First-principles data

Within r2SCAN on HSE06 geometries, Cr on the Hf site in hafnium zirconate (Pc) (polar orthorhombic phase, Hf and Zr in alternate (001) planes, charge +1, spin 1/2, about C1 symmetry, nucleus: Cr with 6 O at 1.61 to 2.13 Å, part of the defect and with the most spin) (remark: may be spin-contaminated) is found to have an atomic spin population (Voronoi partitioning) of 1.132 electrons.

Within DD-PBE0 on HSE06 geometries, the complex formed by La on the Hf site and W on the Hf site in monoclinic hafnium(IV) oxide (P2₁/c) (charge 0, spin 1/2, about C1 symmetry, nucleus: W with 7 O at 1.92 to 2.23 Å, part of the defect and with the most spin) is found to have an atomic spin population (Voronoi partitioning) of 0.737 electrons.

The complex formed by Cl on the O site and Ta on the Zr site in monoclinic zirconium(IV) oxide (P2₁/c) (charge -1, spin 1/2, on the O site with 3 Zr at a mean 2.09 Å, about C1 symmetry, nucleus: Zr with 6 O at 2.03 to 2.26 Å and 1 Cl at 2.60 Å, 3.64 Å from the atom with the most spin) was studied in DD-PBE0 on HSE06 geometries (remark: this charge is never the stable one), where its atomic spin population (Voronoi partitioning) equals 0.004 electrons.

A substitutional Y dopant in diamond-cubic germanium (Fd-3m) (at the measured lattice, charge 0, spin 1/2, about C3v symmetry, nucleus: Ge with 3 Ge at 2.41 to 2.61 Å and 1 Y at 2.69 Å, 3.51 Å from the atom with the most spin, mean of 3 alike) was studied in DD-PBE0 on HSE06 geometries (remark: this charge is never the stable one; probably depends on the cell's size; sensitive to the k-mesh), where its atomic spin population (Voronoi partitioning) equals 0.051 electrons.

The complex formed by Hf on the Si site and the N vacancy in beta-trisilicon tetranitride (charge -2, spin 1/2, on the N site with 3 Si at a mean 1.74 Å, about Cs symmetry, nucleus: Hf with 3 N at 2.06 to 2.07 Å, part of the defect and with the most spin) was studied in PBEsol on HSE06 geometries, where its atomic spin population (Voronoi partitioning) equals 0.421 electrons.

Within r2SCAN on HSE06 geometries, the complex formed by Si on the Al site and a N interstitial in wurtzite aluminium nitride (charge +1, spin 1/2, about Cs symmetry, nucleus: Al with 4 N at 1.87 to 1.89 Å, 4.21 Å from the atom with the most spin, mean of 2 alike) is found to have an atomic spin population (Voronoi partitioning) of 0.002 electrons.

The complex formed by Zn on the Sn site and the O vacancy in rutile tin(IV) oxide (P4₂/mnm) (charge +1, spin 1/2, about Cs symmetry, nucleus: Sn with 6 O at 2.06 to 2.08 Å, 4.82 Å from the atom with the most spin, mean of 2 alike) was studied in HSE06 hybrid DFT, where its atomic spin population (Voronoi partitioning) equals 0.000 electrons.

The complex formed by Hf on the Al site and the Al vacancy in alpha-aluminum(III) oxide (charge -3, spin 1/2, about C1 symmetry, nucleus: Al with 6 O at 1.81 to 2.03 Å, 3.57 Å from the atom with the most spin) was studied in HSE06 hybrid DFT, where its atomic spin population (Voronoi partitioning) equals 0.004 electrons, its N_s↑ − N_s↓ in the atom's PAW sphere equals 0.003 electrons, its PAW-sphere p spin population of the atom equals 0.002 electrons and its atomic d spin population ρ_d (PAW sphere) equals 0.001 electrons.

The complex formed by C on the As site and antisite Ga on the As sublattice in zinc-blende gallium monoarsenide (F-43m) (charge 0, spin 1/2, about Cs symmetry, nucleus: As with 4 Ga at 2.45 to 2.47 Å, 4.02 Å from the atom with the most spin, mean of 2 alike) was studied in PBEsol on HSE06 geometries (remark: probably depends on the cell's size), where its atomic spin population (Voronoi partitioning) equals 0.057 electrons.

Within r2SCAN on HSE06 geometries, an interstitial Rh atom in 4H-carborundum (4H polytype, charge +1, spin 1, about C3v symmetry, nucleus: C with 4 Si at 1.85 to 2.04 Å and 1 Rh at 2.19 Å, 2.19 Å from the atom with the most spin, mean of 3 alike) (remark: the ground state is unsure) is found to have an atomic spin population (Voronoi partitioning) of 0.046 electrons.

The complex formed by a substitutional Bi dopant and a substitutional Se dopant in diamond cubic elemental silicon (charge 0, spin 1/2, about C3v symmetry, nucleus: Bi with 3 Si at 2.62 to 2.63 Å and 1 Se at 3.16 Å, part of the defect, 3.86 Å from the atom with the most spin) was studied in PBEsol on HSE06 geometries (remark: probably depends on the cell's size), where its atomic spin population (Voronoi partitioning) equals 0.007 electrons.

Cr on La's site in hexagonal La2O3 (P-3m1) (charge -1, spin 2, about C1 symmetry, nucleus: La with 7 O at 2.34 to 2.96 Å, 3.98 Å from the atom with the most spin) was studied in r2SCAN on HSE06 geometries, where its atomic spin population (Voronoi partitioning) equals 0.004 electrons.